First-principles data

| Compound | Symmetry | System | Theory | Remark | Result |
|---|---|---|---|---|---|
| CrHV (010) | Cm, No. 8 | t_film = 5.8 Å | LDA | doubtful: it includes the strain energy of another functional's geometry | surface formation energy 3.0 J/m^2 |
| TaNbC2 | P-6 | Pb substituting for Ta (3-fold site), 16.7% Pb | LAK | - | density of states within about 0.4 eV of the Fermi energy 0.335 states/eV per atom |